PBEsol+DMFT predicts that MnCo4Ni intermetallic in P2/m (in the unit cell of MnCo4Pd) has a highest long-lived on-site d-electron moment in the paramagnetic (PM) phase of 3.590 μ_B and a max. d-shell μ_inst of 3.738 μ_B.

PBEsol+DMFT predicts that the silver iron gallium telluride AgFe2GaTe4 in C2 has a highest long-lived on-site d-electron moment in the paramagnetic (PM) phase of 2.741 μ_B and a max. d-shell μ_inst of 2.874 μ_B.

PBEsol+DMFT predicts that MnPt3Ni4 intermetallic in P4/mmm (remark: not the ground state) has a highest long-lived on-site d-electron moment in the paramagnetic (PM) phase of 3.466 μ_B and a max. d-shell μ_inst of 3.638 μ_B.

PBEsol+DMFT gives MnFePtCo intermetallic in Imm2 ([100] axis strained uniaxially by -2.4%) a highest long-lived on-site d-electron moment in the paramagnetic (PM) phase of 2.625 μ_B and a max. d-shell μ_inst of 3.099 μ_B.

PBEsol+DMFT gives NbPt5Zn2 in I4/mmm a highest long-lived on-site d-electron moment in the paramagnetic (PM) phase of 0.084 μ_B, a max. d-shell μ_inst of 1.707 μ_B and a quasiparticle mass renormalization of 1.036.

PBEsol+DMFT gives LaNiGa3 intermetallic in I4mm (+1.5% axial strain along [001] at fixed cross-section) a highest long-lived on-site d-electron moment in the paramagnetic (PM) phase of 0.047 μ_B, a max. d-shell μ_inst of 0.985 μ_B and a quasiparticle mass renormalization of 1.097.

PBEsol+DMFT gives Zr2IrRu3 intermetallic in R-3m ((0001) biaxial strain, ε = +0.75%) a highest long-lived on-site d-electron moment in the paramagnetic (PM) phase of 0.184 μ_B, a max. d-shell μ_inst of 1.566 μ_B and a quasiparticle mass renormalization of 1.160.

PBEsol+DMFT gives VMnIrRh intermetallic in Pmmm ((001) biaxial strain, ε = +4.5%) a highest long-lived on-site d-electron moment in the paramagnetic (PM) phase of 2.049 μ_B and a max. d-shell μ_inst of 2.788 μ_B.

PBEsol+DMFT predicts that Pt5PdCo6 in Immm has a highest long-lived on-site d-electron moment in the paramagnetic (PM) phase of 1.346 μ_B, a max. d-shell μ_inst of 1.822 μ_B and a quasiparticle mass renormalization of 3.025.

PBEsol+DMFT gives rhombohedral LaNiO3 a highest long-lived on-site d-electron moment in the paramagnetic (PM) phase of 0.545 μ_B, a max. d-shell μ_inst of 1.343 μ_B and a quasiparticle mass renormalization of 2.648.

PBEsol+DMFT gives CoAg2AuIn2 intermetallic in P-4m2 a highest long-lived on-site d-electron moment in the paramagnetic (PM) phase of 0.694 μ_B, a max. d-shell μ_inst of 1.561 μ_B and a quasiparticle mass renormalization of 1.732.

PBEsol+DMFT predicts that LiZrPd2 intermetallic in P63/mmc has a highest long-lived on-site d-electron moment in the paramagnetic (PM) phase of 0.000 μ_B, a max. d-shell μ_inst of 0.710 μ_B and a quasiparticle mass renormalization of 1.004.

PBEsol+DMFT predicts that the titanium hafnium vanadium oxide TiHf2VO8 in C222 ((100) biaxial strain, ε = +2%) has a highest long-lived on-site d-electron moment in the paramagnetic (PM) phase of 0.986 μ_B and a max. d-shell μ_inst of 1.537 μ_B.

PBEsol+DMFT predicts that FeMn2Pt3 intermetallic in P3m1 (remark: not the ground state) has a highest long-lived on-site d-electron moment in the paramagnetic (PM) phase of 3.728 μ_B and a max. d-shell μ_inst of 3.858 μ_B.

PBEsol+DMFT predicts that the copper gallium titanium sulfide Cu2GaTiS4 in I-4 has a highest long-lived on-site d-electron moment in the paramagnetic (PM) phase of 0.935 μ_B, a max. d-shell μ_inst of 1.578 μ_B and a quasiparticle mass renormalization of 2.647.

PBEsol+DMFT predicts that Mg2LaNi intermetallic in Cmcm has a highest long-lived on-site d-electron moment in the paramagnetic (PM) phase of 0.028 μ_B, a max. d-shell μ_inst of 0.926 μ_B and a quasiparticle mass renormalization of 1.076.

PBEsol+DMFT predicts that La3MnSb5 in P63/mcm (on the lattice of La3TiSb5) has a highest long-lived on-site d-electron moment in the paramagnetic (PM) phase of 3.307 μ_B and a max. d-shell μ_inst of 3.496 μ_B.

PBEsol+DMFT gives CoPd3 intermetallic in Cmmm a highest long-lived on-site d-electron moment in the paramagnetic (PM) phase of 1.914 μ_B and a max. d-shell μ_inst of 2.000 μ_B.

PBEsol+DMFT predicts that the tungsten molybdenum vanadium telluride W2MoVTe8 in P3m1 (+1.5% biaxial strain in (0001), no Poisson relaxation) has a highest long-lived on-site d-electron moment in the paramagnetic (PM) phase of 0.829 μ_B, a max. d-shell μ_inst of 2.030 μ_B and a quasiparticle mass renormalization of 1.724.

PBEsol+DMFT predicts that Fe3Co2Ni intermetallic in C2/m (external pressure of 9 GPa) has a highest long-lived on-site d-electron moment in the paramagnetic (PM) phase of 1.420 μ_B, a max. d-shell μ_inst of 2.207 μ_B and a quasiparticle mass renormalization of 2.463.

PBEsol+DMFT predicts that the potassium magnesium cobalt hydride K2MgCoH6 in P-3m1 has a highest long-lived on-site d-electron moment in the paramagnetic (PM) phase of 0.274 μ_B, a max. d-shell μ_inst of 1.229 μ_B and a quasiparticle mass renormalization of 1.287.

PBEsol+DMFT predicts that MgCoCuZn in Pmmm has a highest long-lived on-site d-electron moment in the paramagnetic (PM) phase of 0.340 μ_B, a max. d-shell μ_inst of 1.327 μ_B and a quasiparticle mass renormalization of 1.572.

PBEsol+DMFT gives the zirconium titanium vanadium sulfide Zr2TiVS8 in P-3m1 (external pressure of 4 GPa) a highest long-lived on-site d-electron moment in the paramagnetic (PM) phase of 0.888 μ_B, a max. d-shell μ_inst of 1.910 μ_B and a quasiparticle mass renormalization of 1.797.

PBEsol+DMFT gives MnNiSeS in Pmm2 ([010] axis strained uniaxially by +2%) a highest long-lived on-site d-electron moment in the paramagnetic (PM) phase of 1.570 μ_B, a max. d-shell μ_inst of 2.558 μ_B and a quasiparticle mass renormalization of 2.335.